A sheet of VSeTe was studied in PBE, where its lattice constant a equals 3.470 Å, its lattice constant b equals 6.002 Å, its mean distance to the nearest neighbour equals 2.574 Å, its height between the outermost atoms equals 3.534 Å, its shortest distance from V to its first shell of neighbours equals 2.504 Å and its longest distance from V to its first shell of neighbours equals 2.718 Å.
Within MACE-MPA-0 (machine-learned potential), ScP$_{2}$ [#191] is found to have a volume of 16.7 Å³/atom.